Simulation summary

DFT-r2SCAN run on Rh2Si on GaP(001) finished: γ_int = 0.975 J m-2
DFT-r2SCAN run on bismuth/germanium(110) interface finished: γ_int = 0.532 J m-2
DFT-r2SCAN run on Y3Si5 on InGaP2(001) finished: γ_int = -0.409 J m-2
DFT-r2SCAN run on Sc3Si5 on AlGaSb2(110) finished: γ_int = 0.503 J m-2
DFT-r2SCAN run on vanadium disilicide/InAlAs2(110) interface finished: γ_int = 1.77 J m-2
DFT-r2SCAN run on WC on Ga2AsP(001) finished: γ_int = 2.58 J m-2
DFT-r2SCAN run on palladium/germanium(001) interface finished: γ_int = -2.53 J m-2
DFT-r2SCAN run on lanthanum monosilicide/aluminum phosphide (110) interface finished: γ_int = 0.0228 J m-2